LDA gives ReTa4Te10 [Cm, No. 8] (+1% biaxial strain in the (001) plane) a density of states within about 0.4 eV of the Fermi energy of 0.536 states/eV per atom.
vdW-DF2 gives AlGaInTe4 [P-421m, No. 113] (P-4 order with 33% unlike pairs) a density of states within about 0.4 eV of the Fermi energy of 0.276 states/eV per atom.
PBEsol+SOC gives CuS4W [P2/c, No. 13] a density of states within about 0.4 eV of the Fermi energy of 0.494 states/eV per atom.
r2SCAN predicts that As4BiIn8N3 [P3m1, No. 156] has a density of states within about 0.4 eV of the Fermi energy of 0.147 states/eV per atom.
OFR2 predicts that CoIrTi8 [P21/m, No. 11] (+1.5% shear strain between [001] and [100]) has a density of states within about 0.4 eV of the Fermi energy of 1.264 states/eV per atom.
rSCAN gives Cu5MgS5Se [P3m1, No. 156] a density of states within about 0.4 eV of the Fermi energy of 0.667 states/eV per atom.
r2SCAN gives Au2Pd [Fmmm, No. 69] a density of states within about 0.4 eV of the Fermi energy of 0.410 states/eV per atom.
rev-vdW-DF2 predicts that PtSe8SnTi2 [P2/m, No. 10] has a density of states within about 0.4 eV of the Fermi energy of 0.397 states/eV per atom.
TM gives Bi2Ge3Se3Te3 [R3m, No. 160] a density of states within about 0.4 eV of the Fermi energy of 0.163 states/eV per atom.
vdW-DF3-opt2 predicts that STe7Ti2W2 [P3m1, No. 156] has a density of states within about 0.4 eV of the Fermi energy of 0.448 states/eV per atom.
PBEsol gives Al3GaO8Tl [Cm, No. 8] (remark: doubtful: the average over energy may be far from the value at the Fermi level itself, and can even change the other way) a density of states within about 0.4 eV of the Fermi energy of 0.427 states/eV per atom.
r2SCAN-L gives Nb4MnRu [Pmmn] a density of states within about 0.4 eV of the Fermi energy of 0.700 states/eV per atom.
LAK gives Nb3Si5C8 [P3m1] a density of states within about 0.4 eV of the Fermi energy of 0.314 states/eV per atom.
r2SCAN predicts that Fe6Ge4Si2Ti [P6/mmm, No. 191] (+3% uniaxial strain along [1-100]) (remark: doubtful: the run may have ended in a false, metastable or unconverged electronic or spin state) has a density of states within about 0.4 eV of the Fermi energy of 0.531 states/eV per atom and a largest local spin magnetic moment μ_spin of 2.451 μB.
TM predicts that Ca2Ni11PdV2 [I4/mmm, No. 139] has a density of states within about 0.4 eV of the Fermi energy of 0.885 states/eV per atom.
HSE06 gives Mn2NbW [P4/mmm, No. 123] (P4/mmm order with 33% unlike pairs) a density of states within about 0.4 eV of the Fermi energy of 0.420 states/eV per atom.